* CdNa₂SiSeTe₃ (Cm): DFT-PBEsol lowest optical phonon frequency at Γ (imaginary shown as negative) 41.96 cm-1